DFT results

- KBa4Sr3Bi3Te3 (space group P21/m): r2SCAN+rVV10 magnetic moment 0.0 Bohr magnetons per atom
- ScTaW2C4 (space group Pmmn): r2SCAN magnetic moment 0.0 Bohr magnetons per atom
- Cs4La7Th5Ge10Se14 (space group P1): r2SCAN magnetic moment 0.0 Bohr magnetons per atom
- InGa3O6 (space group P-1): HSE06 magnetic moment 0.0 Bohr magnetons per atom
- BaAg7FeV7F48 (space group C2/m): r2SCAN (remark: the magnetic order is undecided) magnetic moment 0.1 Bohr magnetons per atom
- Li7BiGa4O12 (space group Pmn21): r2SCAN+rVV10 magnetic moment 0.0 Bohr magnetons per atom
- bismuthinite (Bi2S3): vdW-DF-cx magnetic moment 0.0 Bohr magnetons per atom
- Fe4GaPb (space group Amm2): r2SCAN magnetic moment 1.7 Bohr magnetons per atom
- MnFe6Hg (space group P4/nmm): r2SCAN (remark: the magnetic order is undecided) magnetic moment 2.5 Bohr magnetons per atom
- AgZnF7 (space group Imma): r2SCAN+rVV10 magnetic moment 0.0 Bohr magnetons per atom
- Mg5RuTe36O78 (space group P3): r2SCAN magnetic moment 0.0 Bohr magnetons per atom
- TaMnCo2Sb2 (space group P-4m2): r2SCAN magnetic moment 0.7 Bohr magnetons per atom
- Zn2AuAlS4 (space group C2): r2SCAN magnetic moment 0.0 Bohr magnetons per atom
- Ag8MnGa7O8S8 (space group P1): r2SCAN (remark: the magnetic order is undecided) magnetic moment 0.1 Bohr magnetons per atom
- NaTi3O2N2 (space group R-3m): r2SCAN magnetic moment 0.0 Bohr magnetons per atom
- Zn19Zr19NbN40 (space group Cm): r2SCAN magnetic moment 0.0 Bohr magnetons per atom
- MnSi15N32 (space group R-3): r2SCAN (remark: the magnetic order is undecided) magnetic moment 0.1 Bohr magnetons per atom
- Pd5Te (space group P-62m): r2SCAN magnetic moment 0.0 Bohr magnetons per atom
- Ga7As3O18 (space group P-1): r2SCAN+rVV10 magnetic moment 0.0 Bohr magnetons per atom
- Nb3Sn2C2 (space group R-3m): r2SCAN magnetic moment 0.0 Bohr magnetons per atom
- CsInSn3Se2S6 (space group P-3m1): r2SCAN+rVV10 magnetic moment 0.0 Bohr magnetons per atom
- MnScTiO4 (space group Imma): r2SCAN magnetic moment 0.0 Bohr magnetons per atom
- PdAu9Ta12N10 (space group Pmm2): r2SCAN magnetic moment 0.0 Bohr magnetons per atom
- Li4Ra3Bi4 (space group Immm): r2SCAN+rVV10 magnetic moment 0.0 Bohr magnetons per atom
- ZnGa2P4H4 (space group I-4): HSEsol magnetic moment 0.0 Bohr magnetons per atom
- Ti2Co3Si (space group R-3m): r2SCAN magnetic moment 0.0 Bohr magnetons per atom
- PtAlGeIrTe2 (space group P21/c): r2SCAN+D4 magnetic moment 0.0 Bohr magnetons per atom
- YNi4Zn (space group P6222): r2SCAN (remark: the magnetic order is undecided) magnetic moment 0.0 Bohr magnetons per atom
- ZrCoBi2 (space group P3m1): r2SCAN magnetic moment 0.0 Bohr magnetons per atom
- Na2Mo3Te4 (space group P-1): r2SCAN+rVV10 magnetic moment 0.0 Bohr magnetons per atom
- Sr4MgZnPt6F36 (space group P1): r2SCAN0 magnetic moment 0.0 Bohr magnetons per atom
- Al3S4Cl (space group C2): r2SCAN magnetic moment 0.0 Bohr magnetons per atom